First-principles data

We ran DFT (PBEsol) on neutral antisite sulfur on the lead sublattice (S<sub>Pb</sub>) (next to 5 S and 1 Se) in Pb<sub>4</sub>S<sub>3</sub>Se (Fmm2, No. 42) (supercell size: 32 atoms, reference: pure elements) and found that its formation energy is 2.94 eV. We ran HISS on a neutral H vacancy in a sheet of VSe2H (48-atom cell) and found that its calculated widest gap near the Fermi level is 1.966 eV, its calculated gap between filled and empty levels is 1.966 eV, its net spin moment of the cell is 1 μB and its largest spin moment on one atom is 0.962 μB. We ran PET-MAD-S 1.6 (machine-learned potential) on the (010) surface plane of AlRu<sub>3</sub>NbTi (Amm2, No. 38) (d<sub>slab</sub> = 6.4 Å) and found that its surface energy is 2.69 J/m2. We ran r2SCAN meta-GGA on Ba4Cu3O6Se (Im-3m) and found that its lattice constant a is 7.844 Å. When strontium replacing potassium (Sr<sub>K</sub>) in Li<sub>2</sub>NaKS<sub>2</sub> (P4mm, No. 99) (1 out of 4) is calculated with r2SCAN+D3(BJ), the substitution energy is 0.79 eV. We ran r2SCAN meta-GGA on a (10-11)-oriented film of SnMgP (thickness ≈ 8 Å, indices referred to the ordered cell, Si substituted for the outermost Sn) and found that its density of states within about 0.2 eV of the Fermi level is 0.455 states/eV per atom. We ran r2SCAN meta-GGA on Au<sub>2</sub>K<sub>8</sub>TeCl<sub>5</sub> (Fmm2, No. 42) (close dopant pair) and found that its shortest distance between the two Te atoms is 2.799 Å. When the (010) surface plane of AgAu<sub>3</sub>Sr<sub>2</sub> (Cm, No. 8) (d<sub>slab</sub> = 9.4 Å) is calculated with MACE-MPA-0 (machine-learned potential), the surface energy is 0.62 J/m2. We ran DFT (PBEsol) on the (100) surface plane of CuYAs<sub>2</sub> (I4/mmm, No. 139) (d<sub>slab</sub> = 5.8 Å) and found that its density of states within about 0.2 eV of the Fermi level is 0.520 states/eV per atom. When the (010) surface plane of InAu<sub>3</sub>Y<sub>3</sub>Mg<sub>2</sub> (Amm2, No. 38) (d<sub>slab</sub> = 19.5 Å) is calculated with DFT (PBEsol), the work function is 3.53 eV. We ran HSE12s on the (010) surface plane of VWO<sub>4</sub> (Pmn2<sub>1</sub>, No. 31) (d<sub>slab</sub> = 9.4 Å) (remark: doubtful: it includes the strain energy of another functional's geometry) and found that its surface energy is 0.86 J/m2. We ran r2SCAN meta-GGA on the (001) surface plane of PbLiCsSe<sub>2</sub> (C2/m, No. 12) (d<sub>slab</sub> = 9.8 Å) and found that its surface energy is 0.13 J/m2. We ran r2SCAN+rVV10 on a (0001)-oriented film of SnAg<sub>3</sub> (~7 Å thick) and found that its work function is 4.57 eV. When the (010) surface plane of Pb<sub>3</sub>S<sub>2</sub>Se (Immm, No. 71) (d<sub>slab</sub> = 12.0 Å) is calculated with HISS, the calculated band gap is 2.03 eV. We ran MACE-MPA-0+D3(BJ) (machine-learned potential) on Ga<sub>4</sub>In<sub>2</sub>Te<sub>3</sub>S<sub>3</sub> (Cm, No. 8) and found that its lowest optical phonon at the zone centre (negative if imaginary) is 38.33 cm⁻¹. We ran MACE-MPA-0 (machine-learned potential) on Ga<sub>3</sub>V<sub>2</sub>Si (Fdd2, No. 43) and found that its volume is 16.4 Å³/atom.